DFT results

| compound | space group | system | theory | remark | result |
|---|---|---|---|---|---|
| orthorhombic Ir2CaB2 | Fddd | crystal structure from r²SCAN, cell edges a, b, c in order of increasing length | HSE06 + Boltzmann transport with a constant mean free path | not checked against measurements | transverse orbital magnetoresistance Δρ/ρ (averaged over three axes, with field times mean free path at 100 T nm) 1.6 %; transverse orbital magnetoresistance Δρ/ρ (averaged over three axes, with field times mean free path at 1000 T nm) 62 %; longitudinal orbital magnetoresistance Δρ/ρ (averaged over three axes, with field times mean free path at 100 T nm) 0.65 %; longitudinal orbital magnetoresistance Δρ/ρ (averaged over three axes, with field times mean free path at 1000 T nm) 14 % |
| amorphous Si3N4 with 4.3 NH2 and 4.3 NH per nm², carrying the product of N-H* + Ru(C6H6)(chd) → N-Ru(C6H6)(chd·H)* | - | reaction Ru(C6H6)(chd·H)* + H2 → RuH(C6H6)(chd·H)* + H* (with that H on an atom that held the fragment), in-plane cell area 1.16 nm², pressure of the gas 10 Pa | transition-state theory on optB88-vdW//r²SCAN+rVV10 | not checked against measurements; a lower path may exist; its edge-sharing tetrahedra may be unusually reactive; one patch of a glass that a learned potential made; the precursor's own reaction is doubtful; the slab has a lower form; with estimated vibrations | log10 of the rate constant of the reaction from the adsorbed state in s⁻¹ (250 °C) 7.2 |
| amorphous Ga-Zn oxide (Ga:Zn = 1:5) | - | Ga atom (bonded to 4 O at 1.83 to 1.90 Å), defect-free, quenched sample 1 | LAK on r²SCAN geometries | such values missed their lab check; a learned potential made the glass | quadrupole coupling C_Q of ⁷¹Ga 22.0 MHz |
| amorphous In-Ga-Zn oxide (In:Ga:Zn = 5:1:3) | - | O atom (bonded to 3 In; 2.92 Å from the defect) at interstitial H (charge -1; as H on metal; nearest metals In at 1.8 Å, In at 2.3 Å, In at 2.4 Å, Zn at 2.7 Å and In at 3.4 Å) | r²SCAN | such values missed their lab check; a learned potential made the glass; usually not the lowest form at this charge; includes a lasting rearrangement of the glass | quadrupole coupling C_Q of ¹⁷O 5.09 MHz; field-gradient asymmetry η 0.79 |